According to r²SCAN+U, Al2CoF9 (C2/m, #12) (remark: has imaginary modes) has a lowest phonon frequency ω_min (imaginary shown as negative) of -194 1/cm, a maximum phonon wavenumber of 777 1/cm and a highest longitudinal-optic mode frequency at the Brillouin zone centre of 777 1/cm. At the r2SCAN level, Sr(NO3)2 (Fdd2) (remark: has imaginary modes) shows a lowest phonon frequency ω_min (imaginary shown as negative) of -18 1/cm, a maximum phonon wavenumber of 1547 1/cm and a highest longitudinal-optic mode frequency at the Brillouin zone centre of 1547 1/cm. At the r2SCAN level, BaNb2O11As2 (R-3m, #166) (remark: has imaginary modes) shows a lowest phonon frequency ω_min (imaginary shown as negative) of -79 1/cm, a maximum phonon wavenumber of 1044 1/cm and a highest longitudinal-optic mode frequency at the Brillouin zone centre of 1044 1/cm. According to r2SCAN, Ca2Te2O7 (Cm) (remark: has imaginary modes) has a lowest phonon frequency ω_min (imaginary shown as negative) of -23 1/cm, a maximum phonon wavenumber of 822 1/cm and a highest longitudinal-optic mode frequency at the Brillouin zone centre of 821 1/cm. At the r2SCAN level, Cu2BaGeSeS3 (P1, #1) (remark: has imaginary modes) shows a lowest phonon frequency ω_min (imaginary shown as negative) of -27 1/cm, a maximum phonon wavenumber of 393 1/cm and a highest longitudinal-optic mode frequency at the Brillouin zone centre of 393 1/cm. At the r2SCAN level, Hf (Im-3m) (remark: has imaginary modes) shows a lowest phonon frequency ω_min (imaginary shown as negative) of -103 1/cm and a maximum phonon wavenumber of 132 1/cm. At the r²SCAN+rVV10 level, silver bismuth sulphide (R-3m, #166) (remark: has imaginary modes) shows a lowest phonon frequency ω_min (imaginary shown as negative) of -23 1/cm, a maximum phonon wavenumber of 375 1/cm and a highest longitudinal-optic mode frequency at the Brillouin zone centre of 372 1/cm. At the r2SCAN level, Ga2NiLa (Cmmm, #65) (remark: has imaginary modes) shows a lowest phonon frequency ω_min (imaginary shown as negative) of -26 1/cm and a maximum phonon wavenumber of 276 1/cm. According to r²SCAN+rVV10, Sn2KI5 (I4/mcm, #140) (remark: has imaginary modes) has a lowest phonon frequency ω_min (imaginary shown as negative) of -34 1/cm, a maximum phonon wavenumber of 151 1/cm and a highest longitudinal-optic mode frequency at the Brillouin zone centre of 150 1/cm. According to r²SCAN+rVV10, TiS2 (R-3m) (remark: has imaginary modes) has a lowest phonon frequency ω_min (imaginary shown as negative) of -38 1/cm. According to r2SCAN, PtCuLa2O6 (C2/m, #12) (remark: has imaginary modes) has a lowest phonon frequency ω_min (imaginary shown as negative) of -61 1/cm, a maximum phonon wavenumber of 648 1/cm and a highest longitudinal-optic mode frequency at the Brillouin zone centre of 646 1/cm. At the r2SCAN level, cubic magnesium fluorozirconate (remark: has imaginary modes) shows a lowest phonon frequency ω_min (imaginary shown as negative) of -18 1/cm, a maximum phonon wavenumber of 666 1/cm and a highest longitudinal-optic mode frequency at the Brillouin zone centre of 665 1/cm. According to r2SCAN, TaGaCa2O6 (C2/m, #12) (remark: has imaginary modes) has a lowest phonon frequency ω_min (imaginary shown as negative) of -118 1/cm and a maximum phonon wavenumber of 847 1/cm. According to r2SCAN, Hg3NaRb4F12 (Im-3m, #229) (remark: has imaginary modes) has a lowest phonon frequency ω_min (imaginary shown as negative) of -60 1/cm. According to r2SCAN, ScRb3O3 (C2/m, #12) (remark: has imaginary modes) has a lowest phonon frequency ω_min (imaginary shown as negative) of -27 1/cm, a maximum phonon wavenumber of 657 1/cm and a highest longitudinal-optic mode frequency at the Brillouin zone centre of 657 1/cm. According to r²SCAN+U, Ca2CrO3(PO4) (Cm) (remark: has imaginary modes) has a lowest phonon frequency ω_min (imaginary shown as negative) of -39 1/cm, a maximum phonon wavenumber of 1127 1/cm and a highest longitudinal-optic mode frequency at the Brillouin zone centre of 1120 1/cm.